Calculated properties

The band of the antisymmetric Si-Cl stretch of Cl bonded to Si (one mode per cell) at the reacting site after the step SiHCl3(g) → SiHCl2* + Cl* (at two neighbouring top atoms (bare Si and bare Si)) on H/Si(111) (H-capped everywhere but the reacting site) (cell covering 1.2 square nanometres) was studied in rev-vdW-DF2 (remark: the product may have lower forms), where its avg. bond length (stretching bonds) equals 2.067 angstrom. Within rev-vdW-DF2, the band of the O-H stretch of weakly hydrogen-bonded OH bonded to Si (the higher in wavenumber of 2 such; one mode per cell) at the reacting site before the step O-HfI3* + H → O-HfI2* + HI (earlier: HfI4 binds at O-H and loses I as HI) on SiO₂(101) (α-cristobalite, 4.9 single silanols/nm²) (cell covering 1.6 square nanometres) is found to have an avg. bond length (stretching bonds) of 0.977 angstrom. Within DFT-PBEsol, the band of the B-F stretch of F bonded to B and Mo (one mode per cell) at the reacting site before the step F* + BF2* → BF3 (earlier: BF3 dissociates at its bond to F) on uncovered (110) face of molybdenum (cell covering 1.1 square nanometres) is found to have an avg. bond length (stretching bonds) of 1.396 angstrom. Within DFT-PBEsol, the band of the Al-O stretch of O bonded to Al and two Hf (mixed with the skeletal bend at Hf bonded to six O; one mode per cell) at the reacting site after the step O-H* + AlEt3 → O-AlEt2* + C2H6 on hydroxylated monoclinic HfO₂(1̄11) with terminal and bridging OH densities of 2.3 and 2.3 nm⁻² respectively (cell covering 1.3 square nanometres) (remark: the product may have lower forms) is found to have an avg. bond length (stretching bonds) of 1.791 angstrom. The band of the O-H stretch of OH bonded to Ge (one mode per cell) at the reacting site after the step O-H* + HfCl4 → O-HfCl3* + HCl on Ge(100)-(2×1), with one OH and one H on each dimer, and every OH on the same side of the row (1.3 nm² cell) was studied in rev-vdW-DF2 (remark: the product may have lower forms), where its avg. bond length (stretching bonds) equals 0.975 angstrom. The band of the O-H stretch of hydrogen-bonded OH bonded to two Al (the highest in wavenumber of 4 such; one mode per cell) at the reacting site after the step O-H* + (O)2HfCl2* → (O)3HfCl* + HCl (earlier: HfCl4 binds at O-H and loses Cl as HCl, then the grafted group loses Cl as HCl to another O-H) on hydroxylated α-Al2O3(0001), with 15.3 bridging OH per nm² (1.4 nm² cell) was studied in r2SCAN+rVV10 (remark: the product may have lower forms), where its avg. bond length (stretching bonds) equals 0.958 angstrom, its longitudinal Cartesian force constant between the bonded atoms equals 50.1 eV/Å² and its dHB(H···O) equals 2.19 angstrom. Within r2SCAN+rVV10, the band of the antisymmetric Ga-C stretch of CH3 bonded to Ga (one mode per cell) at the reacting site before the step O-GaMe2* + H2O → O-GaMe(OH)* + CH4 (earlier: GaMe3 binds at O-H and loses Me as CH4) on a-InGaZnO₄ (6.9 OH/nm²) (cell covering 1.2 square nanometres) (remark: one small patch, and a learned potential made the glass) is found to have an avg. bond length (stretching bonds) of 1.955 angstrom and a longitudinal Cartesian force constant between the bonded atoms of 12.3 eV/Å². The band of the symmetric N-H stretch of weakly hydrogen-bonded NH2 bonded to Si (4 modes per cell) at the reacting site before the step Ru(chd)(CO)3 → Ru(chd)(CO)2* + CO (chd = 1,3-cyclohexadiene) on β-Si3N4(0001) with 6.0 NH2 and 6.0 NH per nm² (1.5 nm² cell) was studied in rev-vdW-DF2, where its avg. bond length (stretching bonds) equals 1.021 angstrom.